Computed values

Compound; Symmetry; Method; d ln μ/d ln V of the magnetic moment μ; Bulk modulus of elasticity [GPa]
cubic Ca3Co4Ga4; I-43m; DFT-r2SCAN; 1.86; 74.1
orthorhombic Fe5RhAl6; Cmmm; DFT-r2SCAN; 1.33; 146
Sc6Co5; Immm; DFT-r2SCAN; 2.06; 87.6
Y2Co4GaGe3; P-4m2; DFT-r2SCAN; 5.08; 114
tetragonal Y5Ir4Au; P4/mmm; DFT-r2SCAN; 4.74; 124
tetragonal Y2NbRuSi2; P-4m2; DFT-r2SCAN; 1.71; 109
tetragonal Zr2CoH5; P4/ncc; DFT-r2SCAN; 1.15; 144
rhombohedral Cr2Ru2N; R-3m; DFT-r2SCAN; 4.06; 231